DFT results

- Rb2MnTiS4 [Fddd]: r2SCAN+rVV10 volume 28.3 Å³ per atom
- AgAs4Pd3Sr2 [P-4m2, #115]: r²SCAN volume 20.4 Å³ per atom